compound & symmetry & functional & volume [Å³/atom] \\
\hline
BaAgSn & P-6m2 & r²SCAN & 30.9 \\